First-principles data

r²SCAN+rVV10 run on Ag2Cd5In4Se12 (I222) finished: effective mass of electrons = 0.11 m₀